alpha-NaOH (Cmcm) | PBEsol+D3(BJ) | electron effective mass: 0.47 electron masses